Calculated properties

Formula	Space group	Functional	Calculated E_g (direct) [eV]
TlF	Cmcm	HSE06 hybrid DFT	2.855